Simulation summary

Task: estimate the DFT (r2SCAN) result for manganese sulfide (Mn3S4) (space group Fd-3m, No. 227).
Answer: nearest-neighbour Mn–S distance 2.37 angstrom

Q: What does DFT (r2SCAN) give for CeRh2B2C (space group I4/mmm)?
A: The nearest-neighbour B–C distance is 1.50 angstrom, the nearest-neighbour Rh–B distance is 2.18 angstrom and the nearest-neighbour Ce–C distance is 2.72 angstrom.

Task: estimate the DFT (r2SCAN) result for hafnium platinum carbide (Hf3PtC) (space group Cmcm, No. 63).
Answer: nearest-neighbour Hf–C distance 2.29 angstrom and nearest-neighbour Hf–Pt distance 2.76 angstrom

Task: estimate the DFT (r2SCAN) result for Pd6Ag5Bi (space group Immm).
Answer: nearest-neighbour Pd–Ag distance 2.73 angstrom and nearest-neighbour Pd–Bi distance 2.76 angstrom

Task: estimate the r2SCAN+rVV10 result for RbKIn2Cl4 (space group P2/m).
Answer: nearest-neighbour K–Cl distance 3.14 angstrom, nearest-neighbour In–Cl distance 3.16 angstrom and nearest-neighbour Rb–Cl distance 3.21 angstrom

Task: estimate the DFT (r2SCAN) result for Cd3O2Cl2 (space group P21/c, No. 14).
Answer: nearest-neighbour Cd–O distance 2.12 angstrom and nearest-neighbour Cd–Cl distance 2.73 angstrom

Q: What does r2SCAN+rVV10 give for C8H6N6O5 (space group P-1, No. 2)?
A: The nearest-neighbour C–H distance is 1.08 angstrom, the nearest-neighbour O–N distance is 1.22 angstrom, the NN N–N separation is 1.28 angstrom, the nearest-neighbour C–N distance is 1.31 angstrom, the nearest-neighbour C–O distance is 1.33 angstrom and the NN C–C separation is 1.38 angstrom.

Q: What does r2SCAN+U give for CsRbNpBr6 (space group P-31c)?
A: The nearest-neighbour Np–Br distance is 2.78 angstrom, the nearest-neighbour Rb–Br distance is 3.50 angstrom and the nearest-neighbour Cs–Br distance is 3.65 angstrom.

Q: What does DFT (r2SCAN) give for cesium vanadium oxide (Cs3VO4) (space group Pnma, No. 62)?
A: The nearest-neighbour V–O distance is 1.71 angstrom and the nearest-neighbour Cs–O distance is 2.92 angstrom.

Task: estimate the DFT (r2SCAN) result for yttrium nickel silicide (Y2Ni12Si7) (space group P-6, No. 174).
Answer: nearest-neighbour Ni–Si distance 2.20 angstrom and nearest-neighbour Y–Si distance 2.93 angstrom

Task: estimate the DFT (r2SCAN) result for YMg4Rh (space group Pmma).
Answer: nearest-neighbour Mg–Rh distance 2.64 angstrom and nearest-neighbour Y–Rh distance 2.73 angstrom

Task: estimate the r2SCAN+U result for Ra2MnPaO6 (space group I4/mmm).
Answer: nearest-neighbour Mn–O distance 1.95 angstrom, nearest-neighbour Pa–O distance 2.10 angstrom and nearest-neighbour Ra–O distance 2.95 angstrom

Q: What does DFT (r2SCAN) give for lithium osmium oxide (Li6OsO6) (space group R-3, No. 148)?
A: The nearest-neighbour Li–O distance is 1.93 angstrom and the nearest-neighbour Os–O distance is 1.93 angstrom.

Q: What does DFT (r2SCAN) give for K3TeF7 (space group Cm, No. 8)?
A: The nearest-neighbour Te–F distance is 2.02 angstrom and the nearest-neighbour K–F distance is 2.51 angstrom.

Task: estimate the DFT (r2SCAN) result for Sc6TeSe5 (space group C2/m, No. 12).
Answer: nearest-neighbour Sc–Se distance 2.62 angstrom and nearest-neighbour Sc–Te distance 2.92 angstrom

Task: estimate the DFT (r2SCAN) result for the Ti-Ta-Pd compound Ti4TaPd3 (space group Pmmm, No. 47).
Answer: nearest-neighbour Ti–Pd distance 2.72 angstrom and nearest-neighbour Ti–Ta distance 2.81 angstrom